Calculated properties

Si(001)-(2×1):Br surface, apart from the reacting sites, reaction Si2H6(g) → SiH3* + SiH3* (dissociative adsorption) at the two atoms of one dimer (bare Si and bare Si), 2.36 nm² cell / HSE06-D3(BJ)//r2SCAN+rVV10 (remark: not checked against measurements) / adsorption energy before reaction (negative if bound): -0.80 eV / reaction energy (from the separated reactants to the product): -2.76 eV
a-SiO2 (4.1 OH/nm²), etch step (*O)SiF3 + FNO(g) → *ONO + SiF4(g) (FNO breaking the last Si-O back bond; once the site has reacted with 2 HF), at the Si that starts bonded to F at 1.56, F at 1.57, F at 1.57 and O at 1.60 Å, whose 1.60 Å bond breaks, 1.45 nm² cell / RPBE//r2SCAN+rVV10 (remark: not checked against measurements; one patch of a glass that a learned potential made; one site of one small amorphous model; the surface is metastable, as it has a lower form) / adsorption energy before reaction (negative if bound): 0.01 eV / reaction energy (from the separated reactants to the separated products): -0.17 eV / reaction energy (from the separated reactants to the adsorbed products, before desorption): 0.31 eV / desorption energy of the gaseous product: -0.48 eV